Calculated properties

| compound | symmetry | theory | theoretical energy gap [eV] |
|---|---|---|---|
| Li2Ti2CoRhSn2 | No. 115 | HSE06 | 1.26 |
| Pt4GeSi | P4/mmm | HSE06 | 0.00 |
| Cs4TlCe3Se8 | No. 166 | r²SCAN+rVV10 | 0.00 |
| HgMo6S8 | R-3 | r2SCAN | 0.00 |
| K2NbBr2Cl4 | No. 12 | HSE06 | 1.24 |
| C6H7Cl2N | No. 14 | r²SCAN+rVV10 | 3.03 |
| C4H4N8 | No. 14 | HSE06 | 3.96 |
| GdWO4I | No. 12 | HSE06 | 1.96 |